Simulation summary

CaPdCd (Pnma)
functional: OFR2
electronic DOS in a window of about ±0.4 eV centered on the Fermi energy: 0.416 states/eV per atom

ZrCuGe (I4/mmm), Si substituting for Ge, 1 in 10
functional: hybrid DFT (HSE06)
electronic DOS in a window of about ±0.4 eV centered on the Fermi energy: 0.248 states/eV per atom

NbW2MoS8 (Pmm2), neutral tungsten vacancy (V_W) (site 1 of 2), 24 atoms/cell
functional: HSE06+D3(BJ)
electronic DOS in a window of about ±0.4 eV centered on the Fermi energy: 0.344 states/eV per atom

Ta2GaC MAX phase, indium substituting for gallium (In_Ga), 1-in-8 replacement
functional: DFT (PBEsol)
electronic DOS in a window of about ±0.4 eV centered on the Fermi energy: 0.357 states/eV per atom

Sc2AsO (R-3m), silicon substituting for arsenic (Si_As), 1-in-7 replacement
functional: DFT (PBEsol)
electronic DOS in a window of about ±0.4 eV centered on the Fermi energy: 0.423 states/eV per atom

TiPd2 (I4/mmm)
functional: r²SCAN+D3(BJ)
electronic DOS in a window of about ±0.4 eV centered on the Fermi energy: 0.585 states/eV per atom

Sc8Bi3AsTe4 (R-3m), P substituting for Te (site 1 of 2), 1 in 8
functional: DFT (r2SCAN)
electronic DOS in a window of about ±0.4 eV centered on the Fermi energy: 0.514 states/eV per atom

Ca5Mg4Y (P4/mmm)
functional: DFT (PBEsol)
electronic DOS in a window of about ±0.4 eV centered on the Fermi energy: 1.090 states/eV per atom

Hf5Te4 (I4/m)
functional: SCAN
electronic DOS in a window of about ±0.4 eV centered on the Fermi energy: 0.546 states/eV per atom

W3VS6Se2 (Imm2), neutral sulfur antisite on the selenium site (S_Se), 24 atoms/cell
functional: r²SCAN+D3(BJ)
electronic DOS in a window of about ±0.4 eV centered on the Fermi energy: 0.284 states/eV per atom

Zr2Sn (I4/mcm), neutral zirconium vacancy (V_Zr), 24 atoms/cell
functional: DFT (PBEsol)
electronic DOS in a window of about ±0.4 eV centered on the Fermi energy: 0.683 states/eV per atom

Ta3NbMoS10 (Cm), selenium substituting for sulfur (Se_S) (site 7 of 10), 1-in-30 replacement
functional: HISS
remark: doubtful: the average over energy may be far from the value at the Fermi level itself, and can even change the other way
electronic DOS in a window of about ±0.4 eV centered on the Fermi energy: 0.439 states/eV per atom

Sr2CaAg2 (P4/mbm)
functional: DFT (PBEsol)
electronic DOS in a window of about ±0.4 eV centered on the Fermi energy: 0.653 states/eV per atom

A15 niobium-three-tin (Pm-3n), platinum substituting for niobium (Pt_Nb), 1-in-24 replacement
functional: SOGGA
electronic DOS in a window of about ±0.4 eV centered on the Fermi energy: 0.977 states/eV per atom

Fe2PtPdSi2 (P4mm), chromium substituting for iron (Cr_Fe), 1-in-8 replacement
functional: rMS-RPBEl
electronic DOS in a window of about ±0.4 eV centered on the Fermi energy: 0.524 states/eV per atom
spin polarisation near the Fermi level: -54.59 %
total spin moment m_s of the cell: 16.79 μ_B
highest spin moment of any atom: 2.588 μ_B

YbMgGe (Pnma), neutral ytterbium vacancy (V_Yb), 24 atoms/cell
functional: DFT (PBEsol)
electronic DOS in a window of about ±0.4 eV centered on the Fermi energy: 4.502 states/eV per atom